Compound; Symmetry; System; Method; Result
AgCu2; #12; neutral antisite Cu on the Ag sublattice (Cu_Ag) (12-fold site), supercell of 36 atoms; HSE06; density of states within about 0.4 eV of the Fermi level 0.244 states/eV per atom
Mn8Al7As; I4/mmm; close pair; HSE06; "density of states within about 0.4 eV of the Fermi level 0.383 states/eV per atom; spin polarisation near the Fermi level -49.70 %; net spin moment of the cell 57.88 μB; largest spin moment on one atom 3.887 μB"